DFT results

The band of the antisymmetric deformation of CH3 bonded to C (2 modes per cell) at the reacting site after the step O-H* + SiMe3(OEt) → O-SiMe2(OEt)* + CH4 on a-SiO₂ terminated by OH at an areal density of 4.1 nm⁻² (supercell cross-section 1.5 nm²) was studied in r2SCAN+rVV10 (remark: such values missed their lab check in r2SCAN+rVV10; one small patch, and a learned potential made the glass; the product may have lower forms), where its harmonic wave number of the lowest-energy mode in the band equals 1466 cm⁻¹ and its harmonic wave number of the uppermost mode in the band equals 1476 cm⁻¹.